First-principles data

| formula | system | functional | remark | electron affinity χ [eV] |
|---|---|---|---|---|
| tungsten ditelluride | two-dimensional (2D) nanosheet, uniaxial strain ε_yy = +1.6%, y in-plane and ⊥ shortest lattice vector | HSE06@PBE | - | 3.22 |
| SbNbC₂ | two-dimensional (2D) nanosheet, uniaxial strain ε_yy = +1.2%, y in-plane and ⊥ shortest lattice vector | PBEsol | doubtful | 5.10 |
| gallium(II) sulfide | two-dimensional (2D) nanosheet | PBE | - | 3.83 |
| BiSbS3 | sheet | LDA | doubtful | 5.42 |
| gallium telluride | two-dimensional (2D) nanosheet | PBE | - | 3.87 |
| InSbSTe₂ | two-dimensional (2D) nanosheet, in the unit cell of BiSbSTe₂ | PBEsol | doubtful | 4.45 |
| CuTe₂Br | two-dimensional (2D) nanosheet, in the unit cell of CuTe₂Cl | HSE06 | - | 3.95 |
| chromium(III) oxychloride | two-dimensional (2D) nanosheet | HSE06 | - | 4.09 |